r2SCAN+rVV10 run on (100) HfF4, ligand transfer F* + TiCl4 → Cl* + TiFCl3, which hands Cl to a top Hf atom (originally bonded to 6 F; already with 2 Cl in place of as many F), A = 1.52 nm² per surface cell (remark: other bonds change too) finished: new Cl–Hf bond length in the product = 2.37 Å
HISS run on bixbyite In2O3 (space group Ia-3), Au replacing In, In site with 6 O ligands, mean bond length 2.19 Å, net spin moment 1 μB when the charge is +1 and 0 μB when it is 0, metastable geometry at charge +1 (remark: one charge is never the lowest (negative U); such barriers missed their lab check, and real ones can be far lower) finished: classical electron capture barrier at charge +1 from the configuration coordinate diagram = 0.17 eV, Marcus electron-capture barrier, q = +1 = 0.28 eV
r2SCAN+rVV10 run on clean (010) surface of β-Ga2O3, C atom (bonded to H and 2 C; one of 5 alike) of intact adsorbed aniline, adsorbate coverage of 0.73 per nm² (remark: the surface is metastable, as it has a lower form) finished: d_C-H = 1.08 Å, interatomic distance between bonded C atoms = 1.39 Å, height above the topmost non-hydrogen atom of the adsorbate-free surface = 3.0 Å
r²SCAN run on wurtzite GaN (space group P63mc), Ca on Ga's site next to interstitial Ga, in its lowest form at each charge (remark: one charge would lose its carrier to a band; not checked against measurements) finished: E(0/+2) - E_VBM = 2.47 eV, pressure coefficient of ε(+2/0) − E_V = 25 meV/GPa, pressure derivative of the (+2/0) level depth below the conduction-band minimum = 11 meV/GPa
r2SCAN ΔSCF run on monoclinic HfO2 (space group P21/c), Ta replacing Hf neighboring Zr replacing Hf, charge +1, atom: O with 1 Ta at 2.05 Å, 2 Hf at 2.19 to 2.29 Å and 1 Zr at 2.33 Å, 2.1 Å from the defect (remark: such values missed their lab check) finished: ΔE_B(O 1s) relative to the same site in the perfect lattice = 0.38 eV, O 1s core-level binding energy shift relative to the average over O sites in the perfect crystal = 0.63 eV, initial-state O 1s binding-energy shift with respect to the corresponding site in the pristine crystal = 0.52 eV, final-state contribution to the O 1s core-level shift relative to the same site in the perfect crystal = -0.14 eV
r2SCAN + T-matrix run on rutile GeO2, In replacing Ge, q = -1 (remark: not checked against measurements; the defect's scattering is probably a little low; a charged defect's resonance can depend on the cell's size) finished: first (lowest) phonon-scattering resonance frequency, from phase shifts, whether sharp or broad = 3.3 THz
r2SCAN+rVV10 run on amorphous Ta2O5 with 4.7 OH per nm², surface O atom (bonded to Ta, and to Al of the adsorbate; 0.2 Å below the adsorbate-free surface's top heavy atom) beside the adsorbed product of the step O-H* + O-AlMeCl* → (O)2AlCl* + CH4 (earlier: AlMe2Cl monomer binds at O-H and loses Me as CH4), coverage 0.79 per nm² (remark: one small patch, and a learned potential made the glass; the surface is metastable, as it has a lower form; the product may have lower forms) finished: d_O-Ta = 1.89 Å, length of the O-Al bond to the adsorbed species = 1.75 Å
r2SCAN+rVV10 run on clean α-quartz SiO2(0001) with siloxane-bridge termination, etch step (*O)2SiF2 + HF(g) + HF(g) → (*O)SiF3 + *OH + HF(g) (HF breaking the Si-O back bond, with a second HF as the proton's relay; once the site has reacted with 2 HF), 1.44 nm² slab model finished: new Si-F bond length in the product = 1.56 Å, new O-H bond length in the product = 0.97 Å
r2SCAN+rVV10 run on polar o-phase (Pca21) HfO2 (001) film with 6 layers of metal ions and vacuum on both sides, polar axis [001], 1×2 slab with 2 OH⁻ added to the positively poled face and 2 H⁺ to the negatively poled face, 1 Hf replaced by Ba and 1 O removed per 52 Å² cell, Ba in the outermost cation layer of the negatively poled face (remark: not checked against measurements) finished: layer-resolved mean bond-vector change on doping, cation layer 1 from the positive polar surface = 0.00 Å, layer-resolved mean bond-vector change on doping, cation layer 2 from the positive polar surface = 0.01 Å, layer-resolved mean bond-vector change on doping, cation layer 3 from the positive polar surface = 0.02 Å, layer-resolved mean bond-vector change on doping, cation layer 4 from the positive polar surface = 0.06 Å, layer-resolved mean bond-vector change on doping, cation layer 5 from the positive polar surface = 0.31 Å, layer-resolved mean bond-vector change on doping, cation layer 6 from the positive polar surface = 0.66 Å
RPBE//rev-vdW-DF2 run on reaction of adsorbed cyclo[C(O)CH2CH2CHCHCH2CH2CH] with adsorbed O to adsorbed cyclo[C(O)CH2CH2CCHCH2CH2CH] and OH on Pt(111) finished: activation energy E_a (reference: reactants adsorbed separately) = 1.18 eV
r2SCAN with half a core hole run on a-InGaZnO4 obtained at a quenching rate of 3 K ps⁻¹, O atom (of a hydroxyl; neighbours Ga at 1.84 Å (which has 4 O), Zn at 2.02 Å (5 O); H at 0.983 Å; 0.98 Å from the defect) at interstitial H (charge +1; as a hydroxyl; nearest metals Ga at 2.4 Å, Zn at 2.5 Å, In at 2.9 Å, Zn at 3.0 Å and Ga at 3.3 Å), spectral broadening 1 eV, measured ZnO peak used as the energy calibration standard (remark: such values missed their lab check; a learned potential made the glass) finished: O K-edge XANES onset energy at σ = 0.25 Mb = 534.24 eV, E_centroid (O K-edge XAS, 528–548 eV) = 540.43 eV, energy of the 1st of 4 peaks in the oxygen K-edge X-ray absorption spectrum = 537.1 eV, O K-edge absorption peak energy (2nd of 4 peaks) = 538.9 eV, position of the 3rd of 4 oxygen K-edge X-ray absorption peaks = 540.4 eV, O K-edge NEXAFS peak position (4th of 4) = 544.6 eV
HSE06 run on C (space group Fd-3m), Be on C's site next to Ge on C's site, in its lowest form at each charge finished: E(-1/0) - E_VBM = 3.70 eV, pressure coefficient of ε(0/-1) − E_V = 13 meV/GPa, pressure derivative of the (0/-1) level depth below the conduction-band minimum = -8 meV/GPa
HSE06 ΔSCF on r2SCAN geometries run on amorphous 3:1:1 indium-gallium-zinc oxide, In atom (with a share of the trapped electrons; neighbours O at 2.13, 2.19, 2.19 and 2.22 Å; nearest metal In at 3.01 Å; 1.68 Å from the defect) at an O vacancy (charge 0; the missing O was bonded to 3 In; nearest metals In at 1.7 Å, In at 1.9 Å, In at 2.0 Å, In at 3.6 Å and Zn at 3.7 Å) (remark: not checked against measurements; a learned potential made the glass) finished: In 3d XPS binding energy shift vs. the mean over In atoms in the defect-free film = -0.10 eV
DLPNO-CCSD(T)/CBS//B3LYP-D4 plus ωB97M-V/SMD solvation run on the aqueous cleavage of the Si-Si bond of Si(OH)3-SiH2CH3 (a cluster model of carbon-doped silicon) by F⁻, 3 further explicit waters, etchant at 1 mol/L, associative path (remark: this method missed its lab check; in ωB97M-V/SMD it lies below a neighboring minimum, so is no barrier from that side) finished: relative Gibbs energy of the third transition state (hydrogen transfer, 25 °C, separated reactants = 0) = 51.1 kJ/mol
optB88-vdW on rev-vdW-DF2 geometries run on OH-saturated 4H-SiC(0001), each outermost Si carrying one OH, ordered monolayer of the aminosilane C15H35NOSi (O-H* + R-SiMe2(NMe2) → O-SiMe2R* + HNMe2, R = 11-hydroxyundecyl), Γ = 3.05 molecules nm⁻², 1/cell (remark: this kind of calculation missed its lab check; on the hexagonally stacked one of this polytype's two terraces; such changes were mostly too negative; the uncoated slab has two close forms, which differ in work function) finished: WF shift vs. uncoated substrate (flat-band vacuum-level step) = -0.31 eV
DD-PBE0 run on chlorine substituting for oxygen in amorphous gallium zinc oxide with Ga:Zn = 2:1, in place of an O atom that was bonded to Ga at 1.83 and 1.84 Å and Zn at 2.02 Å, Fermi level at the bottom of the conduction band, with 1/2 Cl2 and 1/2 O2 as references (remark: a learned potential made the glass; not checked against measurements; one site in one model; includes a lasting rearrangement of the glass) finished: defect formation energy E^f[X^q] for q = +1 = 2.73 eV, defect formation energy E^f[X^q] for q = -1 = 1.92 eV
r2SCAN+rVV10//rev-vdW-DF2 run on the reaction (CH3)3CNH2* → CH3C(CH2)(CH3)NH2* + H* on Mo(110) precovered with 5.3 Br per nm², 1.12 nm² cell (remark: the same calculation in rev-vdW-DF2 missed its lab check on clean surfaces' barriers; the layer rearranges into a higher form than its reference, and a lower one may exist) finished: intrinsic activation energy of the surface step, from the adsorbed reactant = 0.84 eV, transition-state energy relative to that on the clean surface, both referenced to the gas phase = 0.57 eV
r²SCAN run on TiSi2 (space group Cmcm), Pd diffusion by exchange with a vacancy, replacing silicon, paired with a silicon vacancy, with a < c < b finished: net atomic charge of Pd from Bader analysis, lowest-energy state = -0.91 e, Pd magnetic moment in the lowest-energy configuration = 0 μ_B, defect-induced volume change upon relaxation, lowest-energy state = -0.8 Å^3, nearest palladium-silicon separation in the lowest-energy state = 2.47 Å, nearest palladium-titanium separation in the lowest-energy state = 2.72 Å
harmonic transition-state theory on r2SCAN+rVV10//rev-vdW-DF2 run on the reaction Si3H8* → SiH3SiH2* + SiH3* on Ru/Si-terminated CsCl-type RuSi(110) precovered with 6.2 CO per nm², 0.97 nm² cell (remark: the same calculation in rev-vdW-DF2 missed its lab check on clean surfaces' barriers; the barrier may be too high, as the path starts above the reactants' lowest state; the saddle has no imaginary mode on a rigid slab; the surface itself rearranges) finished: log10 k_b (s⁻¹ per site, unit coverages) at 300 °C = -8.5, log10 of the unblocked reaction probability per gas-surface encounter at 300 °C (no blocking by the layer) = -3.0
r2SCAN+rVV10 run on antipolar Pbca phase of Hf0.5Zr0.5O2 with Mg and Ta substituted on 3.12% and 6.25% of the cation sites, respectively, fully relaxed, single Zr15Hf14Ta2MgO64 SQS finished: mean Ta charge state from Bader partitioning, positive for electron loss = 3.04 e, mean Hf charge state from Bader partitioning, positive for electron loss = 2.73 e, mean Zr charge state from Bader partitioning, positive for electron loss = 2.69 e, mean Mg charge state from Bader partitioning, positive for electron loss = 1.78 e, mean O charge state from Bader partitioning, positive for electron loss = -1.35 e
r2SCAN ΔSCF run on α-Al2O3 (space group R-3c), Ca on Al's site next to a vacancy of Al, charge -2, atom: O with 1 O at 1.49 Å, 2 Al at 1.87 to 1.93 Å and 1 Ca at 2.16 Å, 1.8 Å from the defect (remark: such values missed their lab check; less sure, as charge may have moved towards the hole) finished: O 1s XPS chemical shift relative to the defect-free host = 1.29 eV, final-state contribution to the O 1s core-level shift relative to the perfect crystal = -0.64 eV
r²SCAN run on MoP (space group P-6m2), In replacing P finished: partial charge on indium from Bader analysis = 0.08 e, In site moment, m(In) = 0 μ_B, relaxation volume = 9.5 Å^3, minimum In-Mo distance = 2.61 Å, minimum In-P distance = 3.12 Å
r2SCAN+rVV10 run on β-Si3N4(0001) (NH2: 6.0 nm⁻², NH: 6.0 nm⁻²), band of the antisymmetric N-H stretch of weakly hydrogen-bonded NH2 bonded to Si (5 modes per cell) at the reacting site before the step Ru(dmbd)(CO)3 → Ru(dmbd)(CO)2* + CO (dmbd = 2,3-dimethylbutadiene), A_cell = 1.5 nm² (remark: such values missed their lab check in r2SCAN+rVV10; rough for a hydrogen-bonded group) finished: 0→1 transition wavenumber (Morse oscillator estimate) = 3441 cm-1
r²SCAN run on cubic BAs (space group F-43m), As on the B site, M_tot = 1 μ_B at q = +1, M_tot = 0 μ_B at q = 0 finished: mass-weighted lattice relaxation ΔQ between the +1 and 0 charge states = 0.64 amu^½ Å, largest atomic displacement between the +1 and 0 charge states = 0.03 Å